reduced-density amorphous InGaZnO4 (ρ = 5.24 g cm⁻³), O atom (neighbours Ga at 1.81 Å (which has 4 O), In at 2.06 Å (5 O), In at 2.11 Å (6 O); 2.13 Å from the defect) at an O vacancy (charge +2; the missing O was bonded to 1 In, 1 Ga and 1 Zn; nearest metals Ga at 2.4 Å, In at 2.5 Å, Zn at 2.6 Å, Ga at 2.8 Å and Zn at 3.3 Å), 1 eV broadening, energy scale calibrated to ZnO's measured peak by r2SCAN with half a core hole (remark: such values missed their lab check; a learned potential made the glass) -> O K-edge onset energy (σ = 0.25 Mb) 531.97 eV, O K-edge XAS centroid (528–548 eV) 538.87 eV, 1st peak energy in O K-XANES (of 3 peaks) 534.2 eV, absorption peak position E_peak at the O K edge (peak 2 of 3) 536.6 eV, position of the 3rd of 3 oxygen K-edge X-ray absorption peaks 540.0 eV
amorphous Ga-Zn-O with Ga:Zn = 2:1, O atom (neighbours Ga at 1.90 Å (which has 4 O), Ga at 1.90 Å (4 O), Ga at 2.01 Å (5 O), Zn at 2.22 Å (5 O); 2.72 Å from the defect) at an O vacancy (charge +2; the missing O was bonded to 2 Ga and 1 Zn; nearest metals Zn at 2.4 Å, Ga at 2.5 Å, Ga at 2.8 Å, Ga at 2.9 Å and Zn at 3.3 Å), 1 eV broadening, energy scale calibrated to ZnO's measured peak by r2SCAN with a full core hole (remark: such values missed their lab check; a learned potential made the glass) -> O K-edge onset energy (σ = 0.25 Mb) 532.92 eV, O K-edge XAS centroid (528–548 eV) 538.82 eV, 1st peak energy in O K-XANES (of 4 peaks) 534.5 eV, absorption peak position E_peak at the O K edge (peak 2 of 4) 537.3 eV, position of the 3rd of 4 oxygen K-edge X-ray absorption peaks 539.4 eV, position of the 4th of 4 absorption peaks at the O K edge 543.0 eV